Calculated properties

We ran r2SCAN+D3(BJ)-ATM on ordered InTe0.125Se0.125S0.75 (space group Cm) (remark: doubtful: it includes the strain energy of another functional's geometry) and found that its energy relative to the composition-weighted average of In<sub>4</sub>SeS<sub>3</sub> and In<sub>4</sub>TeS<sub>3</sub> in their Pm forms is 2.246 meV per atom.